DFT results

| Crystal | Symmetry | System | Theory | Shortest W-C distance (among the unstrained crystal's neighbours, at the highest stress) [Å] | Longest W-C distance (among the unstrained crystal's neighbours, at the highest stress) [Å] |
|---|---|---|---|---|---|
| tungsten monocarbide | P-6m2, No. 187 | WC structure, sheared on the (10-10) plane in the [0001] direction, all other stresses zero | r2SCAN meta-GGA | 2.09 | 2.48 |